Calculated properties

* O vacancy with added H near the amorphous Al2O3/amorphous InGaZnO4 interface, within non-crystalline InGaZnO4, 2.5 Å from interface no. 2: HISS (remark: one site in one model; a nearby site is lower; a lower state of another sort isn't counted; the passivant doesn't stay bonded at the defect; not checked against measurements) binding energy with respect to atomic H (positive = exothermic binding), q = +1 → +1 4.38 eV
* the reaction SiH4* + Cl* → SiH3* + HCl* on Co/Si-terminated CoSi(100) precovered with 8.5 Cl per nm², 1.17 nm² cell: harmonic transition-state theory on RPBE//rev-vdW-DF2 (remark: the surface itself rearranges; the layer rearranges into a higher form than its reference, and a lower one may exist; the barrier may be too high, as the path starts above the reactants' lowest state) log10 of the forward rate coefficient in s⁻¹ per surface site at 200 °C, for unit coverages of the reactants -19.0, log10 of the forward rate coefficient in s⁻¹ per surface site at 300 °C, for unit coverages of the reactants -13.9, log10 of the forward rate coefficient in s⁻¹ per surface site at 400 °C, for unit coverages of the reactants -10.4
* PtAl2 (Fm-3m), fluorite-type structure, in tension along [111], other stresses relaxed: DFT-r2SCAN σ_true at 1% tensile strain 1.35 GPa, σ_true at 2.5% tensile strain 3.13 GPa, σ_true at 5% tensile strain 6.17 GPa, σ_true at 7.5% tensile strain 8.88 GPa, σ_true at 10% tensile strain 11.0 GPa, σ_true at 12.5% tensile strain 12.4 GPa
* HfNBr adsorbed on the Hf/N termination of HfN(100): r2SCAN+rVV10//rev-vdW-DF2 (remark: the same calculation in rev-vdW-DF2 missed its lab check) energy of formation from Hf(s), HBr(g), NH3(g) and H2(g) -2.96 eV
* gaseous ZrCl2(OH)⁺, singlet, cation of: dichloro(hydroxo)zirconium: ωB97X-D3(BJ) Hirshfeld atomic charge of Zr 1.14 e, Hirshfeld partial charge on each chlorine atom -0.05 e, hydroxo ligand Hirshfeld charge q(OH) -0.05 e
* F_O in amorphous In-Ga oxide (In:Ga = 3:1), site: O, original bonds: O–Ga 1.81 Å, O–Ga 1.99 Å, O–In 2.10 Å: DFT-HSE06 (remark: a learned potential made the glass; not checked against measurements; one site in one model) energy change on filling the oxygen vacancy from ½F2 (charge 0 before and +1 after, Fermi level at the conduction band edge, negative if favourable) -4.33 eV, energy change on filling the oxygen vacancy from ½F2 (charge +2 before and +1 after, Fermi level at the conduction band edge, negative if favourable) -3.91 eV
* third transition state in the aqueous cleavage of the Si-O bond of SiF2-O in the ring SiF2O(SiH2O)4 (a cluster model of SiO2) by water (helped by H3PO4), 3 further explicit waters, etchant at 1 mol/L, associative path; at this point: Si-O breaks: ωB97M-V/SMD//B3LYP-D4 Wiberg bond order (WBO) of the silicon–oxygen bond to the leaving group 0.24, IAO charge on the central Si atom 2.00 e, leaving-oxygen IAO charge -0.87 e
* Ge_Si defect in the first atomic layer of Si-terminated t-WSi2(112): rev-vdW-DF2 z(Ge) − z(top atoms of clean surface) 0.32 Å, off-centre displacement of the germanium atom 0.33 Å, minimum Ge–Si interatomic distance 2.69 Å, minimum Ge–W interatomic distance 2.70 Å, net charge on germanium (Bader partitioning) 0.05 e, max. host atom displacement 0.11 Å
* F at the coincidence interface of Mo(110) with Ru(0001), one solute atom per 1.05 nm², matched at 15:16 surface cells, rotated by 24.7°, Ru strained by 3% and 0.9%: DFT-PBEsol (remark: the same calculation in r2SCAN missed its lab check; an idealized interface, with no sites tried inside the Ru) ΔW_sep per solute atom (Rice-Wang), solute on the Ru fracture surface, negative for embrittlement -2.98 eV
* hydroxylated monoclinic HfO2(-111), with 2.3 terminal OH and 2.3 bridging OH per nm², O atom (in C2H7HfO3; bonded to C and Hf, and to Hf of the surface; one of 2 alike) of the adsorbed product of the step O-Hf(OMe)3* + H2O → O-Hf(OH)(OMe)2* + MeOH (earlier: Hf(OMe)4 monomer binds at O-H and loses OMe as MeOH), coverage 0.76 per nm²: r2SCAN+rVV10 (remark: the product may have lower forms) O–C bond length 1.43 Å, O–Hf bond length 2.05 Å, r(O_ads–Hf_surf) 2.24 Å, z coordinate relative to the highest non-hydrogen atom of the slab without adsorbate 0.4 Å
* protonolysis reaction SiH2I2(g) + HI(g) → SiHI3(g) + H2(g): r2SCAN-D4//ωB97X-D3(BJ) (remark: the same calculation in ωB97M-V missed its lab check on activation energies) enthalpic barrier at 298 K from infinitely separated reactants along the singlet reaction path 136.5 kJ mol⁻¹
* amorphous In-Zn oxide (In:Zn = 1:1), Zn atom (bonded to 4 O; 3.20 Å from the defect) at an O vacancy (charge +2; the missing O was bonded to 2 In and 2 Zn; nearest metals Zn at 2.1 Å, In at 2.3 Å, In at 2.5 Å, Zn at 3.0 Å and Zn at 3.1 Å): LAK on r2SCAN geometries (remark: such values missed their lab check; a learned potential made the glass; the sign means little, as η is near 1) ⁶⁷Zn quadrupole coupling constant (C_Q) 22.0 MHz